Computed values

We ran HSE06 on Hf_i in diamond cubic elemental silicon (Fd-3m) (charge +2, spin 1, about C3v symmetry, nucleus: Si with 4 Si at 2.33 to 2.44 Å and 1 Hf at 2.56 Å, 2.56 Å from the atom with the most spin) (remark: the ground state is unsure; the isotropic part lacks core polarization) and found that its isotropic part of the ²⁹Si hyperfine tensor is 4.74 MHz and its ²⁹Si anisotropic hyperfine parameter b (with A∥ = a + 2b) is 1.06 MHz.
We ran DD-PBE0 on HSE06 geometries on the (V_Si–F_C) defect complex in 4H-carborundum (4H polytype, charge +1, spin 1, on the hexagonal site of Si and the quasi-cubic site of C, about Cs symmetry, nucleus: Si with 4 C at 1.83 to 1.91 Å, 1.83 Å from the atom with the most spin, mean of 2 alike, the higher in isotropic coupling's size of 2 such) (remark: the isotropic part lacks core polarization) and found that its isotropic part of the ²⁹Si hyperfine tensor is 11.7 MHz and its ²⁹Si anisotropic hyperfine parameter b (with A∥ = a + 2b) is 0.08 MHz.
We ran PBEsol on HSE06 geometries on interstitial Ti in beta-Si3N4 (P63/m) (charge +1, spin 3/2, about S6 symmetry, nucleus: Si with 4 N at 1.71 to 1.76 Å, 2.82 Å from the atom with the most spin, mean of 6 alike) (remark: the isotropic part lacks core polarization) and found that its isotropic part of the ²⁹Si hyperfine tensor is -1.11 MHz and its ²⁹Si anisotropic hyperfine parameter b (with A∥ = a + 2b) is -0.94 MHz.